Simulation summary

[DFT-r2SCAN] intergranular aluminum diffusion along the Σ3(111)[11̄0] symmetrical tilt boundary in fcc iridium (remark: this method missed its lab check): segregation energy relative to the most stable site in bulk Ir (negative = favourable) = -0.14 eV